Simulation summary

Al(C2H5)3Cl adsorbed on Al/Sc-terminated Al3Sc(111) by rev-vdW-DF2 => Al–Cl bond distance in the adsorbate 2.64 Å